Simulation summary

formula  symmetry  case  functional  remark  result
hafnium oxide  Pca2₁, orthorhombic  ruthenium incorporated on the hafnium sublattice (RuHf), growth conditions chosen to minimise the dopant's formation energy, chemical potentials of 0 eV (Ru) and -7.76 eV (Hf) referenced to the elements  r²SCAN with HSE06 band edges  not checked against measurements  energy of formation for net charge +3 with the electron chemical potential at the VBM -1.68 eV; energy of formation for net charge +2 with the electron chemical potential at the VBM -1.40 eV; energy of formation for net charge +1 with the electron chemical potential at the VBM -0.52 eV; energy of formation for net charge 0 with the electron chemical potential at the VBM 1.59 eV; energy of formation for net charge -1 with the electron chemical potential at the VBM 4.39 eV; energy of formation for net charge -2 with the electron chemical potential at the VBM 8.24 eV
ordered PbZr₀.₅Ti₀.₅O₃  R3m, rhombohedral  niobium incorporated on the titanium sublattice (NbTi), growth conditions chosen to minimise the dopant's formation energy, chemical potentials of -4.46 eV (Nb) and -5.26 eV (Ti) referenced to the elements  r²SCAN with HSE06 band edges  not checked against measurements  energy of formation for net charge +1 with the electron chemical potential at the VBM -2.32 eV; formation energy with the Fermi level at midgap -0.38 eV